First-principles data

1. Mn4AsCl5 (space group P2/m), element: Mn: r²SCAN+U (U by linear response) energy gap at the r²SCAN+U level with its own on-site U and no intersite V 2.17 eV
2. monoclinic Ga2CrS2Cl2 (space group Cm), element: Cr: r²SCAN+U (U by linear response) energy gap at the r²SCAN+U level with its own on-site U and no intersite V 2.58 eV
3. orthorhombic KNiFeF6 (space group Pmmm), element: Fe: r²SCAN+U (U by linear response) energy gap at the r²SCAN+U level with its own on-site U and no intersite V 4.20 eV